We ran DFT-PBE on monoclinic Ru2PtNiGe4 (ruthenium platinum nickel germanide) [No. 6] (-0.8% biaxial strain parallel to (001)) and found that its volume is 15 Å³ per atom.